formula	symmetry	system	method	result
SrIn<sub>2</sub>SnO<sub>6</sub>	#146	calcium substituting for strontium, 1 out of 4	r2SCAN+D3(BJ)-ATM	calculated widest band gap in the vicinity of the Fermi level 2.118 eV; calculated highest occupied to lowest unoccupied eigenvalue gap 2.118 eV
RbAgO<sub>2</sub>	#47	fluorine substituting for oxygen, 1 out of 16	HSEsol	calculated widest band gap in the vicinity of the Fermi level 0.929 eV; calculated highest occupied to lowest unoccupied eigenvalue gap 0.929 eV; net spin magnetisation per cell 1 μ_B; largest local spin magnetic moment μ<sub>spin</sub> 0.211 μ_B